DFT results

According to r2SCAN, Cu2CdGeSe2S2 [Fmm2, #42] has a field gradient Vzz (Cu) of 1.78 ×10²¹ V/m², a field gradient's asymmetry (Cu) of 0.31, a quadrupole coupling size (Cu) of 9.45 MHz, a highest NQR line (Cu) of 4.80 MHz, a field gradient Vzz (Cd) of 4.79 ×10²¹ V/m² and a field gradient's asymmetry (Cd) of 0.05.